Formula & Space group & System & Method & Remark & Result \\
\hline
zinc-blende gallium phosphide & - & Ga monovacancy neighboring a N substitutional on P, charge -3, atom: P with 3 Ga at 2.31 to 2.32 Å, 2.1 Å from the defect & r²SCAN ΔSCF & such values missed their lab check, which had only other elements; one k-point can split like atoms by about 0.3 eV & P 2p core-level shift relative to the perfect crystal -1.64 eV; initial-state component of the phosphorus 2p XPS chemical shift, referenced to the defect-free host -1.65 eV; final-state contribution to the P 2p core-level shift relative to the perfect crystal 0.01 eV \\
4H-SiC & P63mc & P on Si's site next to Sc on Si's site, 4H polytype, charge 0, on the Si site with 4 C at 1.88 to 1.89 Å, atom: P with 4 C at 1.75 to 1.83 Å, part of the defect & r²SCAN ΔSCF & such values missed their lab check, which had only other elements & P 2p binding energy minus that of phosphorus substituting for silicon in charge state +1 -0.52 eV; initial-state P 2p binding-energy shift with respect to the P_Si defect with charge +1 -0.54 eV; final-state screening term in ΔE_B(P 2p) relative to P_Si(q = +1) 0.02 eV \\
ZB indium phosphide & - & Na substitutional on In, charge -2, atom: P with 3 In at 2.50 Å and 1 Na at 2.62 Å, 2.6 Å from the defect & PBEsol ΔSCF on r²SCAN geometries & such values missed their lab check, which had only other elements; one k-point can split like atoms by about 0.3 eV & P 2p core-level shift relative to the perfect crystal -1.11 eV \\